First-principles data

Formula; Symmetry; Case; experimental value; Theory; Result
TiTe; Pnma; Cl substituting for Te, 1 in 16; -; DFT (r2SCAN); "lattice constant a 6.826 Å; cell parameter along the b axis 3.754 Å; c 6.681 Å; average distance from the dopant site to its 6 nearest neighbors 2.824 Å; change in average atomic volume -0.752 %"
B2 CoAl; Pm-3m; Cd substituting for Co, 1 in 16; -; DFT (PBEsol); "lattice constant a 2.854 Å; average distance from the dopant site to its 8 nearest neighbors 2.593 Å; change in average atomic volume 3.421 %"
AlFe3Si2; P4/mmm; Co replacing Fe (next to 4 Al, 6 Fe and 4 Si), 1 in 12; -; DFT (PBEsol); "lattice constant a 2.757 Å; c 8.318 Å; average distance from the dopant site to its 14 nearest neighbors 2.565 Å; change in average atomic volume -0.125 %"
CsCl-type AlDy; -; -; "a = 3.683 Å (CsCl type, X-ray diffraction); AlDy (rhombic, Pbcm): density 6.783 g/cm³ (X-ray density)"; DFT (PBEsol); "lattice constant a 3.557 Å; crystal density 6.989 g/cc; mean distance to the closest neighbouring atom 3.081 Å; smallest interatomic separation 3.081 Å"